Computed values

As dangling-bond defect (Ga2In back-bonded) in the near-interface region of the Al2O3/In0.5Ga0.5As(110) stack, 0.6 Å into the In0.5Ga0.5As from interface 1, the upper (110) face of In0.5Ga0.5As against Al2O3, Fermi level at the VBM of In0.5Ga0.5As, against H2 molecules by DFT-HSE06 (remark: one site in one model; the defect moves or rebonds away from this site; a charge may be bound only by the small cell; not checked against measurements) -> formation energy from the H-passivated site (charge 0) -0.16 eV
interfacial Si dangling bond with two Si and one Ge neighbours at HfO2/SiO2 on Si0.5Ge0.5(001) coherently strained to Si, 0.6 Å into the Si0.5Ge0.5 from interface 1, the upper (001) face of Si0.5Ge0.5 against SiO2, Fermi level at the VBM of Si0.5Ge0.5, against H2 molecules by DFT-HSE06 (remark: one site in one model; not checked against measurements) -> formation energy from the H-passivated site (charge +1) 1.40 eV, formation energy from the H-passivated site (charge 0) 1.19 eV, formation energy from the H-passivated site (charge -1) 1.49 eV
HfO2/SiO2 on a Si(110) substrate, Si dangling bond (backed by three Si, a centre of the Pb family) near the interface, 0.9 Å into the Si from interface 4, the lower (110) face of Si against SiO2, Fermi level at the VBM of Si, against H2 molecules by DFT-r2SCAN (remark: one site in one model; not checked against measurements) -> formation energy from the H-passivated site (charge +1) 1.11 eV, formation energy from the H-passivated site (charge 0) 1.05 eV, formation energy from the H-passivated site (charge -1) 1.81 eV
an N dangling bond (backed by two Si) near the interface of SiO2 on Si3N4 (model 2), 5.1 Å into the amorphous Si3N4 from interface 1, Fermi level at the VBM of amorphous Si3N4, against H2 molecules by DFT-HSE06 (remark: one site in one model; not checked against measurements) -> formation energy from the H-passivated site (charge +1) 2.35 eV, formation energy from the H-passivated site (charge 0) 2.64 eV, formation energy from the H-passivated site (charge -1) 3.73 eV
germanium dangling bond with two Ge neighbors and one O neighbor, near the interface between Ge(001) and Al2O3, 0.8 Å into the Ge from interface 1, the upper (001) face of Ge against Al2O3, Fermi level at the VBM of Ge, against H2 molecules by HISS (remark: one site in one model; not checked against measurements) -> formation energy from the H-passivated site (charge +1) 1.23 eV, formation energy from the H-passivated site (charge 0) 0.94 eV, formation energy from the H-passivated site (charge -1) 1.25 eV
an O dangling bond (backed by two Al) near the interface of amorphous Al2O3 on monolayer MoS2, 1.2 Å into the amorphous Al2O3 from interface 1, Fermi level at the VBM of monolayer MoS2, against H2 molecules by HSE06+D3(BJ) (remark: one site in one model; the defect moves or rebonds away from this site; includes a wider rearrangement of the stack; not converged with the cell's size; its depth differs with its charge; not checked against measurements) -> formation energy from the H-passivated site (charge +1) 2.04 eV
an O dangling bond (backed by one Hf) near the interface of amorphous HfO2 on monolayer WSe2, 1.3 Å into the amorphous HfO2 from interface 1, Fermi level at the VBM of monolayer WSe2, against H2 molecules by HISS (remark: one site in one model; not checked against measurements) -> formation energy from the H-passivated site (charge +1) 2.82 eV, formation energy from the H-passivated site (charge 0) 3.11 eV, formation energy from the H-passivated site (charge -1) 3.29 eV
SiO2 on Si(111), Si dangling bond (backed by three Si, a centre of the Pb family) near the interface, 0.8 Å into the Si from interface 2, Fermi level at the VBM of Si, against H2 molecules by HISS (remark: one site in one model; not checked against measurements) -> formation energy from the H-passivated site (charge +1) 1.07 eV, formation energy from the H-passivated site (charge 0) 1.26 eV, formation energy from the H-passivated site (charge -1) 2.56 eV
near-interfacial Ge DB with three back bonds to Si in a stack of SiO2 on strain-relaxed (001) Si0.75Ge0.25, 0.6 Å into the Si0.75Ge0.25 from interface 2, Fermi level at the VBM of Si0.75Ge0.25, against H2 molecules by HISS (remark: one site in one model; not checked against measurements) -> formation energy from the H-passivated site (charge +1) 1.10 eV, formation energy from the H-passivated site (charge 0) 0.96 eV, formation energy from the H-passivated site (charge -1) 1.98 eV
a Ge dangling bond (backed by two Ge and one O) near the interface of GeO2 on Ge(001), 0.8 Å into the Ge from interface 1, Fermi level at the VBM of Ge, against H2 molecules by DFT-HSE06 (remark: one site in one model; not checked against measurements) -> formation energy from the H-passivated site (charge +1) 0.72 eV, formation energy from the H-passivated site (charge 0) 0.68 eV, formation energy from the H-passivated site (charge -1) 0.93 eV
near-interface N dangling bond back-bonded to three Ga for SiO2 on polar GaN faces, SiO2 on N-face GaN(000-1), 1.0 Å into GaN from interface 2, Fermi energy at the GaN valence band edge, with respect to H2 molecules by DFT-r2SCAN (remark: one site in one model; not checked against measurements) -> formation energy from the H-passivated site (charge 0) 2.51 eV, formation energy from the H-passivated site (charge -1) 3.68 eV
Si DB backed by three C atoms near the 4H-SiC(0001)/Al2O3 interface, 0.9 Å into the 4H-SiC from interface 1, the Si face, (0001), of 4H-SiC against Al2O3, Fermi level at the VBM of 4H-SiC, against H2 molecules by HISS (remark: one site in one model; not checked against measurements) -> formation energy from the H-passivated site (charge +1) -0.27 eV, formation energy from the H-passivated site (charge 0) 1.70 eV, formation energy from the H-passivated site (charge -1) 4.74 eV